C dangling-bond centre (C adatom over second-layer C, three Si neighbours) near the SiO2 interface of polar-face 4H-SiC, 0.5 Å into the amorphous SiO2 from interface 1, the Si face, (0001), of 4H-SiC against SiO2, total charge +1, reaction: among the atoms of C-H + H on an anion, a step that breaks C-H and C-H and forms C-C, Si-C and H-H by HISS (remark: one path at one site in one model; a more direct path may be much lower; more than one step, with one saddle converged; the same calculation in HSE06 missed its lab check) => Ea,fwd 3.22 eV
Ge-centred dangling bond with O₂Ge back-bonds near the interface of GeO2 on Ge(001), model #2, 1.1 Å into the amorphous GeO2 from interface 1, total charge 0, reaction: Ge-H + H′2 → Ge-H′ + HH′ by HISS (remark: one path at one site in one model; not checked against measurements) => Ea,fwd 2.97 eV, backward barrier 2.53 eV, energy difference between final and initial states, E_f − Ei 0.44 eV